Computed values

CsRbNaAlH6 (space group F-43m, no. 216)
functional: SevenNet-0 (machine-learned potential)
cell volume per atom: 16 Å³/atom

K2N3Br (space group P4/mbm)
functional: r²SCAN
electron effective mass m*: 0.75 m_0

In2GaSb3 (space group Cmc2_1, no. 36)
functional: PET-MAD-S 1.6 (machine-learned potential)
remark: without LO-TO splitting
ω_max(Γ): 206 cm⁻¹

ZnAu3 (space group Pm-3m)
functional: GGA-PBEsol
DOS near EF (about ±0.2 eV): 0.325 states/eV per atom
mean magnitude of the group velocity on the Fermi surface: 10.20 10⁵ m/s
isotropic shear modulus μ (Hill approximation): 21.74 GPa
aggregate Young's modulus Y (VRH): 62.38 GPa
C11: 176.4 GPa
C12: 150.7 GPa

CdPd5As (space group P4/mmm)
functional: r²SCAN
heat of formation: -0.4 eV/atom

MgCd2Se3 (space group Cc, no. 9)
functional: HSE
heat of formation: -1.0 eV/atom

Pt2CuAl (space group I4/mmm, no. 139)
functional: r²SCAN
polycrystalline P-wave velocity: 4.757 km s⁻¹
aggregate shear-wave velocity VS: 2.369 km s⁻¹
elastic Debye temperature θD: 330.2 K

W2HfMoS8 (space group P3m1, no. 156)
functional: r2SCAN+rVV10
ρ: 6.548 g/cm³
mean distance to the closest neighbouring atom: 2.440 Å
cell length a: 3.255 Å
c: 24.83 Å
avg. NN distance at the Hf site (6 neighbors): 2.486 Å

ordered In0.4Al0.6N (space group R-3m, no. 166)
functional: r²SCAN
cell volume per atom: 10 Å³/atom

Sc2ZrIn (space group P4/mmm, no. 123), +1% (001) biaxial strain
functional: DFT-LDA
remark: without LO-TO splitting
ω_max(Γ): 220 cm⁻¹

AuInSn (space group Pmn2_1, no. 31)
functional: HISS+SOC
computed electronic band gap: 0.0 eV

Ti2PdNiZn2In2 (space group P-4m2, no. 115)
functional: AM05
cell volume per atom: 15 Å³/atom

MgCd2S3 (space group P3m1, no. 156)
functional: r²SCAN
remark: without LO-TO splitting
ω_max(Γ): 375 cm⁻¹

Zr2PdZn3In2 (space group P-4m2, no. 115)
functional: GGA-PBEsol
lowest Γ-point phonon frequency excluding acoustic modes (imaginary reported as negative): 23.97 cm⁻¹

CaMnF6 (space group R-3, no. 148), -3% uniaxial deformation along [0001]
functional: HISS
computed electronic band gap: 6.9 eV

Ni4Ga3Ge (space group P4/mmm, no. 123)
functional: GGA-PBEsol
C33: 201.0 GPa
C44: 57.94 GPa
Poisson's ratio (Hill): 0.386
polycrystalline P-wave velocity: 5.030 km s⁻¹
aggregate shear-wave velocity VS: 2.171 km s⁻¹
elastic Debye temperature θD: 318.8 K